## CoNi₃ in I4/mmm
r²SCAN results
nearest neighbours (Co–Ni): 2.45 Å
nearest neighbours (Ni–Ni): 2.45 Å

## Be3Fe4Si3O12Se in P2
HSE06 results
calculated least direct gap: 3.73 eV